Computed values

1. wurtzite InP, +2.25% [11-20]/[1-100] shear strain: Vashishta (force field) lowest optical-branch frequency at the BZ center (negative for an imaginary mode) 71.69 cm^-1
2. AgCrO2 (R-3m), on the lattice of NaCrO2: DFT (PBEsol) net magnetic moment μ 0.75 μ_B/atom